According to HSEsol+SOC, the (100) surface plane of intermetallic BaPtZn3 in #107 (thickness t = 4.4 Å) (remark: doubtful: the cells may differ in a second way, such as a distortion that only some of them made, so their differences needn't come from the stated change) has a density of states within about 0.2 eV of the Fermi level of 0.452 states/eV per atom.

At the TM level, barium iridium gallium oxide (BaIrGaO6) in #149 shows a density of states within about 0.2 eV of the Fermi level of 0.589 states/eV per atom.

According to r2SCAN+D3(BJ), a 2D form of vanadium tin sulfide (VSn2S6) in #148 (number of layers: 2) has a density of states within about 0.2 eV of the Fermi level of 0.292 states/eV per atom.

According to r2SCAN meta-GGA, the (010) surface plane of HfNb3C2N2 in #8 (thickness t = 4.6 Å) has a density of states within about 0.2 eV of the Fermi level of 0.659 states/eV per atom.

At the r2SCAN meta-GGA level, a (100)-oriented film of zirconium germanide (Zr2Ge) (~8 Å thick, outermost Ge replaced by Sn) shows a density of states within about 0.2 eV of the Fermi level of 1.077 states/eV per atom.

According to optPBE-vdW, the (110) surface plane of intermetallic Pt4NiCu5 in #12 (thickness t = 10.9 Å) has a density of states within about 0.2 eV of the Fermi level of 0.864 states/eV per atom, a spin polarisation near the Fermi level of -19.22 % and a largest spin moment on one atom of 0.431 μB.

According to DFT (PBEsol), the (010) surface plane of titanium copper oxide (TiCu3O4) in #8 (thickness t = 7.3 Å) has a density of states within about 0.2 eV of the Fermi level of 0.558 states/eV per atom.

According to DFT (PBEsol), the (10-10) surface plane of intermetallic Hf2IrAl3 in #194 (thickness t = 9.0 Å) has a density of states within about 0.2 eV of the Fermi level of 0.894 states/eV per atom.